Computed values

According to rSCAN, WRu₂Co (P4/mmm) has a volume of 13.1 Å³ per atom.
According to GGA-PBE, Heusler MnNi₂Ge (Fm3̄m) (uniaxial strain ∥ [001]: +3%, transverse dimensions constant) has a net magnetic moment of 0.97 μB per atom.
According to rev-vdW-DF2, hafnium ditelluride (P3̄m1) has a volume of 29.8 Å³ per atom.
At the mBJ level, Ga2AlPAs2 (Imm2) (-1% biaxial strain in the (001) plane) (remark: doubtful) shows a mean electron effective mass of 0.36 electron masses.
According to GGA-PBEsol, RbAlPBr (Cc) ((100) in-plane biaxial strain of +0.5%) has an energy relative to the unstrained cell of 0.113 meV/atom and a mean in-plane stress, positive in tension of 0.158 GPa.
At the MACE-MPA-0 (machine-learned potential) level, LiMgH₂ (P4/mmm) shows a formation energy of -0.06 eV per atom.
At the r²SCAN level, Hf₂ZrTi₂N₅ (Imm2) ((100) in-plane biaxial strain of -0.8%) shows a density of states within about 0.2 eV of the Fermi level of 0.375 states/eV per atom, an energy relative to the unstrained cell of 2.697 meV/atom and a mean in-plane stress, positive in tension of -4.792 GPa.
According to GGA-PBEsol, Ru₇Ir₃ (P3m1) has a lattice constant a of 2.701 Å, a lattice constant c of 21.44 Å, a density of 15.74 g/cm³, a mean distance to the nearest neighbour of 2.632 Å, a shortest distance from Ru to its first shell of neighbours of 2.598 Å and a longest distance from Ru to its first shell of neighbours of 2.701 Å.
According to RPBE, ZrTiH₂ (Pmmm) has a volume of 11.8 Å³ per atom.
At the GGA-PBE level, Ta2NbCN2 (P3m1) shows a density of states within about 0.2 eV of the Fermi level of 0.397 states/eV per atom.
At the GGA-PBE level, hafnium silicate (F4̄3m) (remark: doubtful) shows a hole mass (harmonic mean over directions) of 1.971 m_e.
At the LDA level, Zn₆Se₅Te (P3m1) shows a formation energy of -0.51 eV per atom.
At the AM05 level, GeFe₂O₄ (I4̄2m) (remark: not the ground state; doubtful: it relaxed to a cell whose proportions differ from the given one's by over 8%) shows a net magnetic moment of 1.14 μB per atom.
At the GFN1-xTB (tight binding) level, AgCu₅I₆ (Pm) (ε_[010] = +0.75%, uniaxial) shows a volume of 30.7 Å³ per atom.
According to GGA-PBEsol, Cs₃YBr₆ (Fm3̄m) (pressurized to 1.5 GPa) (remark: doubtful) has a hole mass (harmonic mean over directions) of 2.183 m_e.
According to HSE06, a two-dimensional crystal of GeSb₂SeTe₃ (-1% uniaxial strain along the shortest lattice vector) (remark: doubtful) has an electron affinity of 4.59 eV.